Rh₅Zn₄Si in P4/mmm, (101) facet, 11.6 Å film | HISS (remark: doubtful: it includes the strain energy of another functional's geometry) | surface energy: 2.16 J/m²
Co₃Ni in Pmmn, (100) facet, 7.9 Å film | mBEEF (remark: doubtful: it includes the strain energy of another functional's geometry) | surface energy: 2.04 J/m²
La₂NSeF in C2/m, (110) facet, 3.8 Å film | HISS (remark: doubtful: it includes the strain energy of another functional's geometry) | surface energy: 0.86 J/m²
Zr₂GaN in R3m, (11-20) facet, 8.1 Å film | HSE (remark: doubtful: it includes the strain energy of another functional's geometry) | surface energy: 1.93 J/m²